{"compound": "Sr₆Ru₂ZnO₁₂", "space_group": "C2/m", "system": "at 9 GPa", "method": "PBE", "lattice constant a [Å]": 16.26, "lattice constant b [Å]": 5.420, "lattice constant c [Å]": 6.833, "density [g/cm³]": 5.919, "mean distance to the nearest neighbour [Å]": 2.077, "shortest distance from Ru to its first shell of neighbours [Å]": 1.874}
{"compound": "BaSr₂MgSn₂O₈", "space_group": "P-3m1", "method": "PW91", "remark": "doubtful", "hole mass (harmonic mean over directions) [m_e]": 1.871}